DFT results

Calculations on a Zn atom (bonded to 4 O; to 3 O without the defect; 2.74 Å from the defect) at interstitial H (charge -1; as a hydroxyl; nearest metals Ga at 2.4 Å, Zn at 2.5 Å, Zn at 2.5 Å, Zn at 2.7 Å and Zn at 2.7 Å) in amorphous gallium zinc oxide with an atomic Ga:Zn ratio of 1:2 with LAK on r2SCAN geometries (remark: such values missed their lab check; a learned potential made the glass; metals trap two of the electrons, and in HSE06 such forms are almost never as stable as charge +1; includes a lasting rearrangement of the glass) yield a ⁶⁷Zn C_Q of 31.4 MHz. With r2SCAN meta-GGA, we obtain for N substituting for O next to N substituting for O in baddeleyite-type HfO2 (3-fold Hf-coordinated O site (mean distance 2.08 Å) and 3-fold Hf-coordinated O site (mean distance 2.08 Å), total magnetic moment 1 μB for q = +1 and 0 μB for q = 0) (remark: it has rearranged away from the named sites; one charge is never the lowest (negative U); this method missed its lab check) a (+1/0) defect level above the top of the valence band of 2.17 eV and a (+1/0) defect level below the bottom of the conduction band of 2.42 eV. With ωB97M-V/C-PCM//B3LYP-D4, we obtain for H2O2-mediated Y–O bond scission in the Y2O3 model cluster Y(OH)2(H2O)-OY(OH)2(H2O) in water without cleavage of the etchant's O–O bond (with 3 extra explicit water molecules and 1 M etchant, route where the new group first attaches to the metal) (remark: this method missed its lab check; includes the metal's uptake of water; the metal may hold too few waters; forms with a further bridge, which can be much lower, were left out) a complexation free energy at 25 °C (reactant complex minus separated reactants) of -112.9 kJ/mol, a free energy of the Y–O bond-forming transition state TS1 relative to the isolated reactants at 25 °C of -97.0 kJ/mol, a relative Gibbs energy ΔG of the intermediate (bond uncleaved, incoming non-water group bound to the metal, 25 °C, separated reactants as zero) of -152.3 kJ/mol, a relative free energy of TS2 at 25 °C (Y-O cleavage, separated reactants taken as zero) of -91.4 kJ/mol and a relative Gibbs energy of the post-reaction complex (25 °C, separated reactants as zero) of -116.0 kJ/mol. With rev-vdW-DF2//r2SCAN+rVV10, we obtain for 4H-SiC(11-20) with 3.7 H per nm² adsorbed onto the initially bare surface (in-plane supercell area: 1.07 nm2) (remark: r2SCAN+rVV10 missed its lab check on level shifts) a ΔE_vac vs. the unmodified surface (referenced to the potential deep in the slab) of -0.32 eV. With r2SCAN meta-GGA, we obtain for the (42-61)-twin boundary in WC-prototype TaN (remark: not checked against measurements) a work of separation of the interface of 3.63 J/m². With GGA-PBEsol, we obtain for interstitial Cl in cubic Sc2O3 in Ia-3 (in the lowest form on its migration path) (remark: a rival form or path lies close; not checked against measurements) a min eig(P_ij), elastic dipole tensor, q = +1, E_F − E_VBM = 0 (positive for expansion) of 13.1 eV, a middle eigenvalue of the elastic dipole tensor, charge state +1, E_F at the valence band maximum (positive for lattice expansion) of 20.6 eV and a largest eigenvalue of the defect force-dipole tensor at charge +1, with the Fermi level at the valence band edge (positive when the defect expands the lattice) of 30.2 eV. Calculations on the etch step CH3F(g) → CH3 (on 1 As) + F (on 1 Ga) (CH3F breaking its C-F bond) on bare (110) surface of In0.5Ga0.5As (lateral cell size: 1.46 nm²) with transition-state theory on RPBE//r2SCAN+rVV10 (remark: not checked against measurements; the alloy is an ordered stand-in) yield a log₁₀ of the barrier-crossing rate (s⁻¹ per free site) from the gas phase at 25 °C and 1 Torr of -14.1, a log₁₀ of the barrier-crossing rate (s⁻¹ per free site) from the gas phase at 250 °C and 1 Torr of -7.3 and a log₁₀ of the barrier-crossing rate (s⁻¹ per free site) from the gas phase at 600 °C and 1 Torr of -3.5. Calculations on the surface reaction MoOCl4(a) → MoOCl3(a) + Cl(a) on the Si termination of Mo3Si(110) in the presence of 8.9 preadsorbed Si atoms per nm² (periodic surface cell of 1.35 square nanometres) with harmonic transition-state theory on r2SCAN+rVV10//rev-vdW-DF2 (remark: the same calculation in rev-vdW-DF2 missed its lab check on clean surfaces' barriers; no saddle, as the path falls straight to the products; may be too fast, as any rise to the separated fragments isn't counted) yield a log₁₀ of the surface reaction probability per collision from the gas phase at 300 °C of 0.0. Calculations on an N atom (in C6H18N3Sn; bonded to 2 C and Sn; one of 3 alike) of reacted Sn(NMe2)4 (split into C6H18FN3Sn (with F from the slab, with no bond to the surface) and C2H6N (on Si)) on Si(100)-(2×1):F with F–Si–Si–F dimers (adsorbed at a surface density of 0.85 × 10¹⁴ per cm²) with HSE06 ΔSCF on r2SCAN+rVV10 geometries (remark: not checked against measurements; other products may be lower) yield a N 1s core-level shift relative to N bonded to 2 C and Sn in gas-phase Sn(NMe2)4 of 0.65 eV. Calculations on the Σ5 (310)[001] symmetric tilt grain boundary in fcc Ir (pulled along its normal at 0 K with the lateral lattice held, 44-site bicrystal 3.9 Å across at its narrowest with boundaries 14 Å apart, 450 eV cutoff, strain counted from the clean bicrystal's length) with r2SCAN meta-GGA yield an Ir–Ir separation of the most stretched neighbour pair at 0% strain of 2.51 Å and a largest void radius at 0% strain (measured to the nearest nucleus) of 2.1 Å. With RPBE ΔSCF on r2SCAN+rVV10 geometries, we obtain for a C atom (in C2H5N; bonded to 2 H and N) of the adsorbed product of the step NMe2* → MeN=CH2* + H* (earlier: NMe2 is adsorbed alone) on clean (111) surface of copper (adsorbed at a surface density of 1.14 × 10¹⁴ per cm²) (remark: not checked against measurements; the product may have lower forms) a core-level C 1s binding-energy shift (relative to C bonded to 3 H and N in gaseous HNMe2, after adding the adsorbate-free surface's work function) of -1.85 eV. Calculations on the reaction CuCl* + H* → Cu* + HCl* on Al-terminated θ-CuAl2(001) precovered with 19.2 H per nm² (periodic surface cell of 1.46 square nanometres) with harmonic transition-state theory on RPBE//rev-vdW-DF2 (remark: the surface itself rearranges; the layer rearranges into a higher form than its reference, and a lower one may exist) yield a log10 of the site-normalized forward rate constant in s⁻¹ at unit coverages, 200 °C of -10.2, a log10 of the site-normalized forward rate constant in s⁻¹ at unit coverages, 300 °C of -6.1, a log10 of the site-normalized forward rate constant in s⁻¹ at unit coverages, 400 °C of -3.3 and a log₁₀(k_−1/s⁻¹), reverse step, per site with θ = 1 for each reacting adsorbate, T = 300 °C of -0.4. With r2SCAN+rVV10, we obtain for the etch step (*O)3SiF + PF5(g) → (*O)2SiF2 + *OPF4 (PF5 breaking the Si-O back bond) on amorphous SiO2 surface bearing 4.1 OH per square nanometer (Si center, neighbors before reaction F (1.58 Å), O (1.60 Å), O (1.61 Å) and O (1.63 Å), scission of the 1.60 Å bond, 1.45 nm² cell) (remark: one patch of a glass that a learned potential made; one site of one small amorphous model; the reference surface relaxed to a lower form; the surface is metastable, as it has a lower form; charges from the smooth valence density) a net atomic charge of the reacting Si in the TS from Bader analysis of 3.27 e, a net atomic charge of the reacting O in the TS from Bader analysis of -1.58 e, a net atomic charge of the reacting P in the TS from Bader analysis of 3.84 e and a net atomic charge of the reacting F in the TS from Bader analysis of -0.81 e. With r2SCAN meta-GGA, we obtain for an O atom (bonded to 1 In and 3 Zn; 3.18 Å from the defect) at interstitial H (charge -1; as a hydroxyl; nearest metals Zn at 2.4 Å, Zn at 2.4 Å, Zn at 2.5 Å, In at 2.5 Å and In at 3.1 Å) in amorphous indium zinc oxide with an atomic In:Zn ratio of 5:1 (remark: such values missed their lab check; a learned potential made the glass; metals trap two of the electrons, and in HSE06 such forms are almost never as stable as charge +1; includes a lasting rearrangement of the glass) a ¹⁷O quadrupole coupling constant (C_Q) of -1.66 MHz and an asymmetry parameter of the nuclear quadrupole interaction of 0.48. Calculations on the reaction Ru(CH3C(CH)CHC(CH2)CH3)* → Ru* + CH3C(CH)CHC(CH2)CH3* on Ru(10-15) precovered with 13.3 O per nm² (periodic surface cell of 1.35 square nanometres) with rev-vdW-DF2 (remark: this method missed its lab check on clean surfaces' barriers; the layer rearranges into a higher form than its reference, and a lower one may exist; the search may have missed a lower arrangement of the layer; the clean surface was searched harder than the layer; it binds differently on the clean surface) yield a ΔΔE_TS (covered − clean, each vs. gas phase) of 6.57 eV. Calculations on amorphous SiO2 (densified) containing one interstitial Rh atom (charge 0 e, most stable site in each amorphous cell, cell-averaged) with DD-PBE0 on r2SCAN geometries (remark: not checked against measurements; the glass is a bond-switching model) yield an insertion energy relative to an isolated Rh atom of -0.65 eV.